tantalum niobium carbide (Ta₂NbC₃) [P3̄m1, trigonal]; PET-OMat-S (machine-learned potential); lowest optical phonon at the zone centre (negative if imaginary) 85.92 cm⁻¹
Fe₂SSe [P4mm, tetragonal], 2D sheet, 1-layer slab; rev-vdW-DF2 (remark: doubtful); work function 4.58 eV
Ge₂SSe [P2₁/m, monoclinic], 2D sheet, 1-layer slab; PW91 (remark: doubtful: it includes the strain energy of another functional's geometry); formation energy -0.22 eV per atom
rhombohedral lanthanum gallium oxide [R3̄c, rhombohedral], point defect Zn_{Ga}, 1 in every 6 substituted; DFT (PBE); net spin moment of the cell 1 μB; largest spin moment on one atom 0.116 μB
damiaoite (In₂Pt), point defect Mg_{In}, Mg doping level: 12.5%; DFT (PBE) (remark: doubtful: the k-mesh, or the interpolation on it, may be too coarse); density of states within about 0.4 eV of the Fermi level 0.354 states/eV per atom
platinum palladium nickel silicide (PtPd₃Ni₂Si₃) [Amm2, orthorhombic]; SevenNet-l3i5 (machine-learned potential); bulk modulus 189 GPa
2H-lanthanum(II) bromide [P6₃/mmc, hexagonal], 2D sheet, 1-layer slab; DFT-LDA; work function 4.56 eV
intermetallic TiAl₂ [Cmcm, orthorhombic], (001) slab, 7.5-Å-thick slab; DFT (PBEsol); work function 4.24 eV
wurtzite magnesium monoxide, (101̄0) slab, 5.7-Å-thick slab; DFT (PBEsol); ionization potential 5.62 eV [observed: MgO (Fm-3m): ionisation energy = 6.7 eV (MIES)]
LiSbTe₂ [P3̄m1, trigonal], (101̄0) slab, 11.1-Å-thick slab; hybrid DFT (HSE06); calculated band gap 1.20 eV
ilmenite nickel titanium oxide [R3̄, rhombohedral]; r2SCAN+rVV10 (remark: not the ground state); calculated widest gap near the Fermi level 2.136 eV; calculated gap between filled and empty levels 2.136 eV
cadmium mercury zinc telluride (CdHgZnTe₃) [Imm2, orthorhombic], (010) slab, 6.7-Å-thick slab; DFT (PBEsol); surface energy 0.28 J/m²